Calculated properties

Task: estimate the vdW-DF2 result for Ti4Mo4C5 (Cm).
Answer: density of states within about 0.4 eV of the Fermi energy 0.545 states/eV per atom

Task: estimate the DFT-PBEsol result for $\mathrm{Al_{Ge}}$ in WGeSi (#123) (site fraction 1/8).
Answer: density of states within about 0.4 eV of the Fermi energy 0.211 states/eV per atom

Q: What does DFT (LDA) give for TaWS2Se2 (P3m1)?
A: The density of states within about 0.4 eV of the Fermi energy is 0.352 states/eV per atom.

Q: What does DFT-r2SCAN give for $\mathrm{Vac_{Pd}}$ (q = 0) (site 2 of 2) in PdNiGe (#31) (calculated in a cell of 24 atoms)?
A: The density of states within about 0.4 eV of the Fermi energy is 0.403 states/eV per atom.